Simulation summary

r²SCAN run on B4Ir3Ru in P6_3/mmc finished: magnetic moment = 0.00 μB/atom